Calculated properties

HSE06 gives interstitial H neighboring Si-site Be in 4H-silicon carbide (ground-state configuration in each charge state) (remark: not checked against measurements) a lowest eigenvalue of the elastic dipole tensor in charge state 0 (positive for lattice expansion) of -2.7 eV, an intermediate eigenvalue of the elastic dipole tensor in charge state 0 (positive for lattice expansion) of 3.6 eV and a maximum eigenvalue of the elastic dipole tensor P$_{ij}$ for q = 0 (positive = expansive) of 11.9 eV.

DD-r2SCAN gives Y on Al's site next to Zr on Al's site in alpha-Al2O3 (R-3c) (in its lowest form at each charge) (remark: the supercell may bias an open shell's anisotropy; not checked against measurements) a lowest principal elastic dipole moment at charge -1 and E$_{F}$ = E$_{v}$ (positive sign: defect expands the lattice) of 38.0 eV, a middle principal elastic dipole moment at charge -1, Fermi level at VBM (sign convention: positive expands the crystal) of 51.4 eV and a highest principal component of the elastic dipole tensor, P$_{max}$ (charge state -1, Fermi level at the valence band maximum, positive for expansion of the host) of 62.1 eV.

PBEsol predicts that interstitial In in CaF2 (Fm-3m) (in the lowest form on its migration path) (remark: depends on the cell's size; a rival form or path lies close; not checked against measurements) has a lowest principal elastic dipole moment at charge +1 and E$_{F}$ = E$_{v}$ (positive sign: defect expands the lattice) of 16.3 eV, a middle principal elastic dipole moment at charge +1, Fermi level at VBM (sign convention: positive expands the crystal) of 16.3 eV and a highest principal component of the elastic dipole tensor, P$_{max}$ (charge state +1, Fermi level at the valence band maximum, positive for expansion of the host) of 17.8 eV.

r²SCAN gives Ga-site Nb in CuAu-I ordered InGaAs$_{2}$ (alloy with ordered site occupancies, energetically preferred defect structure taken separately for each charge) (remark: not checked against measurements) a lowest principal elastic dipole moment at charge +1 and E$_{F}$ = E$_{v}$ (positive sign: defect expands the lattice) of 0.8 eV, a middle principal elastic dipole moment at charge +1, Fermi level at VBM (sign convention: positive expands the crystal) of 4.8 eV and a highest principal component of the elastic dipole tensor, P$_{max}$ (charge state +1, Fermi level at the valence band maximum, positive for expansion of the host) of 4.8 eV.

DD-r2SCAN predicts that Al on Hf's site next to Ta on Hf's site in HfZrO4 (Pc) (an ordered alloy, in its lowest form at each charge) (remark: not checked against measurements) has a lowest eigenvalue of the elastic dipole tensor in charge state 0 (positive for lattice expansion) of -14.4 eV, an intermediate eigenvalue of the elastic dipole tensor in charge state 0 (positive for lattice expansion) of -11.8 eV and a maximum eigenvalue of the elastic dipole tensor P$_{ij}$ for q = 0 (positive = expansive) of -1.5 eV.

HSE06 gives a Si vacancy neighboring Te at a substitutional site in Si (silicon) (ground-state configuration in each charge state) a lowest principal elastic dipole moment at charge -1 and E$_{F}$ = E$_{v}$ (positive sign: defect expands the lattice) of -11.1 eV, a middle principal elastic dipole moment at charge -1, Fermi level at VBM (sign convention: positive expands the crystal) of -4.1 eV and a highest principal component of the elastic dipole tensor, P$_{max}$ (charge state -1, Fermi level at the valence band maximum, positive for expansion of the host) of -0.9 eV.

r²SCAN predicts that Ge-site Mg in hexagonal germanium dioxide (ground-state configuration in each charge state) (remark: a doubtful state; not checked against measurements) has a lowest eigenvalue of the elastic dipole tensor in charge state 0 (positive for lattice expansion) of -8.8 eV, an intermediate eigenvalue of the elastic dipole tensor in charge state 0 (positive for lattice expansion) of -2.1 eV and a maximum eigenvalue of the elastic dipole tensor P$_{ij}$ for q = 0 (positive = expansive) of 10.3 eV.

r²SCAN predicts that Al-site Ca neighboring Al-site Ca in AlN (aluminum nitride) (ground-state configuration in each charge state) (remark: not checked against measurements) has a lowest eigenvalue of the elastic dipole tensor in charge state 0 (positive for lattice expansion) of 23.8 eV, an intermediate eigenvalue of the elastic dipole tensor in charge state 0 (positive for lattice expansion) of 34.7 eV and a maximum eigenvalue of the elastic dipole tensor P$_{ij}$ for q = 0 (positive = expansive) of 36.6 eV.

HSEsol gives Ca on Ga's site next to Mg on Ga's site in β-Ga2O3 (C2/m) (in its lowest form at each charge) (remark: the pair may not be bound; the supercell may bias an open shell's anisotropy; not checked against measurements) a lowest principal elastic dipole moment at charge -1 and E$_{F}$ = E$_{v}$ (positive sign: defect expands the lattice) of 17.0 eV, a middle principal elastic dipole moment at charge -1, Fermi level at VBM (sign convention: positive expands the crystal) of 18.3 eV and a highest principal component of the elastic dipole tensor, P$_{max}$ (charge state -1, Fermi level at the valence band maximum, positive for expansion of the host) of 22.9 eV.

DD-r2SCAN predicts that Zr-site Sr neighboring O-site C in monoclinic zirconia (P2$_{1}$/c) (ground-state configuration in each charge state) (remark: the supercell may bias an open shell's anisotropy; not checked against measurements) has a lowest principal elastic dipole moment at charge -1 and E$_{F}$ = E$_{v}$ (positive sign: defect expands the lattice) of 12.1 eV, a middle principal elastic dipole moment at charge -1, Fermi level at VBM (sign convention: positive expands the crystal) of 23.5 eV and a highest principal component of the elastic dipole tensor, P$_{max}$ (charge state -1, Fermi level at the valence band maximum, positive for expansion of the host) of 31.7 eV.

DD-r2SCAN gives B on Be's site next to F on O's site in wurtzite BeO (P63mc) (in its lowest form at each charge) (remark: not checked against measurements) a lowest principal elastic dipole moment at charge +1 and E$_{F}$ = E$_{v}$ (positive sign: defect expands the lattice) of -1.9 eV, a middle principal elastic dipole moment at charge +1, Fermi level at VBM (sign convention: positive expands the crystal) of 1.9 eV and a highest principal component of the elastic dipole tensor, P$_{max}$ (charge state +1, Fermi level at the valence band maximum, positive for expansion of the host) of 12.6 eV.

r²SCAN predicts that a Ga vacancy defect neighboring As-site S in GaAs (gallium arsenide) (ground-state configuration in each charge state) has a lowest principal elastic dipole moment at charge -1 and E$_{F}$ = E$_{v}$ (positive sign: defect expands the lattice) of -12.3 eV, a middle principal elastic dipole moment at charge -1, Fermi level at VBM (sign convention: positive expands the crystal) of -6.6 eV and a highest principal component of the elastic dipole tensor, P$_{max}$ (charge state -1, Fermi level at the valence band maximum, positive for expansion of the host) of -3.6 eV.

HSE06 gives interstitial H neighboring Ga-site Mn in GaN (gallium nitride) (ground-state configuration in each charge state) (remark: not checked against measurements) a lowest eigenvalue of the elastic dipole tensor in charge state 0 (positive for lattice expansion) of 11.3 eV, an intermediate eigenvalue of the elastic dipole tensor in charge state 0 (positive for lattice expansion) of 11.3 eV and a maximum eigenvalue of the elastic dipole tensor P$_{ij}$ for q = 0 (positive = expansive) of 11.7 eV.

PBEsol gives interstitial Br in hexagonal lanthanum oxide (P$\bar{3}$m1) (lowest-energy structure on the migration pathway) (remark: not checked against measurements) a lowest principal elastic dipole moment at charge +1 and E$_{F}$ = E$_{v}$ (positive sign: defect expands the lattice) of 22.2 eV, a middle principal elastic dipole moment at charge +1, Fermi level at VBM (sign convention: positive expands the crystal) of 26.8 eV and a highest principal component of the elastic dipole tensor, P$_{max}$ (charge state +1, Fermi level at the valence band maximum, positive for expansion of the host) of 30.2 eV.

HSE06 gives an O vacancy defect neighboring O-site N in rhombohedral perovskite lanthanum aluminate (ground-state configuration in each charge state) (remark: rough, as the host's stress is far from linear; the supercell may bias an open shell's anisotropy; not checked against measurements) a lowest eigenvalue of the elastic dipole tensor in charge state 0 (positive for lattice expansion) of -2.7 eV, an intermediate eigenvalue of the elastic dipole tensor in charge state 0 (positive for lattice expansion) of 2.5 eV and a maximum eigenvalue of the elastic dipole tensor P$_{ij}$ for q = 0 (positive = expansive) of 5.1 eV.

r²SCAN gives Si-site C neighboring Si-site C in beta-silicon nitride (P6$_{3}$/m) (ground-state configuration in each charge state) (remark: the supercell may bias an open shell's anisotropy; not checked against measurements) a lowest principal elastic dipole moment at charge +1 and E$_{F}$ = E$_{v}$ (positive sign: defect expands the lattice) of -39.1 eV, a middle principal elastic dipole moment at charge +1, Fermi level at VBM (sign convention: positive expands the crystal) of -26.0 eV and a highest principal component of the elastic dipole tensor, P$_{max}$ (charge state +1, Fermi level at the valence band maximum, positive for expansion of the host) of -8.3 eV.

HSE06 gives Sn-site In neighboring O-site F in rutile tin dioxide (P4$_{2}$/mnm) (ground-state configuration in each charge state) (remark: not checked against measurements) a lowest eigenvalue of the elastic dipole tensor in charge state 0 (positive for lattice expansion) of 2.5 eV, an intermediate eigenvalue of the elastic dipole tensor in charge state 0 (positive for lattice expansion) of 7.3 eV and a maximum eigenvalue of the elastic dipole tensor P$_{ij}$ for q = 0 (positive = expansive) of 8.9 eV.

HSE06 gives Hf-site Y neighboring O-site F in polar orthorhombic hafnium oxide (Pca2$_{1}$) (ground-state configuration in each charge state) (remark: not checked against measurements) a lowest principal elastic dipole moment at charge -2 and E$_{F}$ = E$_{v}$ (positive sign: defect expands the lattice) of 7.9 eV, a middle principal elastic dipole moment at charge -2, Fermi level at VBM (sign convention: positive expands the crystal) of 12.4 eV and a highest principal component of the elastic dipole tensor, P$_{max}$ (charge state -2, Fermi level at the valence band maximum, positive for expansion of the host) of 26.3 eV.

DD-r2SCAN predicts that O-site S neighboring Si-site As in α-quartz silica (ground-state configuration in each charge state) (remark: not checked against measurements) has a lowest principal elastic dipole moment at charge -1 and E$_{F}$ = E$_{v}$ (positive sign: defect expands the lattice) of 3.1 eV, a middle principal elastic dipole moment at charge -1, Fermi level at VBM (sign convention: positive expands the crystal) of 6.0 eV and a highest principal component of the elastic dipole tensor, P$_{max}$ (charge state -1, Fermi level at the valence band maximum, positive for expansion of the host) of 13.2 eV.

r²SCAN predicts that Ni on Ti's site next to a vacancy of Ti in rock-salt TiN (Fm-3m) (in the lowest form on its migration path) (remark: not checked against measurements) has a lowest principal value of the force dipole tensor (positive when it dilates the crystal) of -8.2 eV, a P$_{2}$, elastic dipole tensor eigenvalue with P$_{1}$ ≤ P$_{2}$ ≤ P$_{3}$ (positive for expansion) of -3.6 eV and a largest principal value of the elastic dipole tensor (positive for lattice expansion) of -1.4 eV.

r²SCAN gives Cu on Zn's site next to Na on Zn's site in wurtzite ZnO (P63mc) (in its lowest form at each charge) (remark: not checked against measurements) a lowest eigenvalue of the elastic dipole tensor in charge state 0 (positive for lattice expansion) of 2.7 eV, an intermediate eigenvalue of the elastic dipole tensor in charge state 0 (positive for lattice expansion) of 2.8 eV and a maximum eigenvalue of the elastic dipole tensor P$_{ij}$ for q = 0 (positive = expansive) of 4.6 eV.

HSE06 gives Hf on Y's site next to Si on Y's site in cubic Y2O3 (Ia-3) (in its lowest form at each charge) (remark: the supercell may bias an open shell's anisotropy; not checked against measurements) a lowest principal elastic dipole moment at charge -1 and E$_{F}$ = E$_{v}$ (positive sign: defect expands the lattice) of -9.2 eV, a middle principal elastic dipole moment at charge -1, Fermi level at VBM (sign convention: positive expands the crystal) of 2.6 eV and a highest principal component of the elastic dipole tensor, P$_{max}$ (charge state -1, Fermi level at the valence band maximum, positive for expansion of the host) of 4.7 eV.

PBEsol gives interstitial Au in Si$_{2}$N$_{2}$O (disilicon dinitride oxide) (Cmc2$_{1}$) (lowest-energy structure on the migration pathway) (remark: not checked against measurements) a lowest principal elastic dipole moment at charge +1 and E$_{F}$ = E$_{v}$ (positive sign: defect expands the lattice) of -1.9 eV, a middle principal elastic dipole moment at charge +1, Fermi level at VBM (sign convention: positive expands the crystal) of -0.9 eV and a highest principal component of the elastic dipole tensor, P$_{max}$ (charge state +1, Fermi level at the valence band maximum, positive for expansion of the host) of 0.4 eV.

PBEsol predicts that interstitial Pd in BN (boron nitride) (F$\bar{4}$3m) (lowest-energy structure on the migration pathway) (remark: not checked against measurements) has a lowest eigenvalue of the elastic dipole tensor in charge state 0 (positive for lattice expansion) of 39.7 eV, an intermediate eigenvalue of the elastic dipole tensor in charge state 0 (positive for lattice expansion) of 43.8 eV and a maximum eigenvalue of the elastic dipole tensor P$_{ij}$ for q = 0 (positive = expansive) of 76.0 eV.

HSEsol gives a Mg vacancy defect neighboring Mg-site Ga in MgO (magnesium oxide) (ground-state configuration in each charge state) (remark: the supercell may bias an open shell's anisotropy; not checked against measurements) a lowest eigenvalue of the elastic dipole tensor in charge state 0 (positive for lattice expansion) of -2.7 eV, an intermediate eigenvalue of the elastic dipole tensor in charge state 0 (positive for lattice expansion) of 0.6 eV and a maximum eigenvalue of the elastic dipole tensor P$_{ij}$ for q = 0 (positive = expansive) of 0.6 eV.

DD-r2SCAN gives O-site N neighboring Hf-site La in HfSiO$_{4}$ (hafnium silicate) (I4$_{1}$/amd) (ground-state configuration in each charge state) (remark: the supercell may bias an open shell's anisotropy; not checked against measurements) a lowest eigenvalue of the elastic dipole tensor in charge state 0 (positive for lattice expansion) of 28.1 eV, an intermediate eigenvalue of the elastic dipole tensor in charge state 0 (positive for lattice expansion) of 29.9 eV and a maximum eigenvalue of the elastic dipole tensor P$_{ij}$ for q = 0 (positive = expansive) of 35.4 eV.

PBEsol gives interstitial Ca in Cu$_{2}$O (cuprous oxide) (Pn$\bar{3}$m) (lowest-energy structure on the migration pathway) (remark: a rival form or path lies close; not checked against measurements) a lowest principal elastic dipole moment at charge +2 and E$_{F}$ = E$_{v}$ (positive sign: defect expands the lattice) of 3.8 eV, a middle principal elastic dipole moment at charge +2, Fermi level at VBM (sign convention: positive expands the crystal) of 5.5 eV and a highest principal component of the elastic dipole tensor, P$_{max}$ (charge state +2, Fermi level at the valence band maximum, positive for expansion of the host) of 7.8 eV.

HSE06 predicts that a Se vacancy defect neighboring a Se vacancy defect in ZnSe (zinc selenide) (ground-state configuration in each charge state) (remark: not checked against measurements) has a lowest eigenvalue of the elastic dipole tensor in charge state 0 (positive for lattice expansion) of -10.9 eV, an intermediate eigenvalue of the elastic dipole tensor in charge state 0 (positive for lattice expansion) of -7.6 eV and a maximum eigenvalue of the elastic dipole tensor P$_{ij}$ for q = 0 (positive = expansive) of -4.3 eV.

HSEsol predicts that B-site Bi in cubic boron arsenide (ground-state configuration in each charge state) (remark: not checked against measurements) has a lowest eigenvalue of the elastic dipole tensor in charge state 0 (positive for lattice expansion) of 22.9 eV, an intermediate eigenvalue of the elastic dipole tensor in charge state 0 (positive for lattice expansion) of 22.9 eV and a maximum eigenvalue of the elastic dipole tensor P$_{ij}$ for q = 0 (positive = expansive) of 30.4 eV.

DD-r2SCAN gives Ni on In's site in zinc-blende InP (F-43m) (in its lowest form at each charge) a lowest principal elastic dipole moment at charge -1 and E$_{F}$ = E$_{v}$ (positive sign: defect expands the lattice) of -8.6 eV, a middle principal elastic dipole moment at charge -1, Fermi level at VBM (sign convention: positive expands the crystal) of -8.6 eV and a highest principal component of the elastic dipole tensor, P$_{max}$ (charge state -1, Fermi level at the valence band maximum, positive for expansion of the host) of -5.0 eV.